First-principles data

* Mg(ClO4)2·4H2O (C2/m, No. 12): HSE06 hybrid DFT theoretical band gap 7.64 eV
* LaPS (Pnma): HSE06 hybrid DFT theoretical band gap 0.73 eV